chalcopyrite AgGaTe₂(110) surface, 6.7 Å thick film by PBEsol -> electron affinity (EA) 4.48 eV
AgCu₃O₂, (0001) slab, ca. 12 Å thick, in the ordered crystal's own setting by PBE -> electron affinity (EA) 4.51 eV
rhombohedral ZnGaPS(112̄0) surface in R3m, 5.7 Å thick film by HSE06@PBE -> electron affinity (EA) 4.27 eV
In2AlP3 in Imm2, (010) surface, 18.2 Å film by HSE06@PBE -> electron affinity (EA) 3.83 eV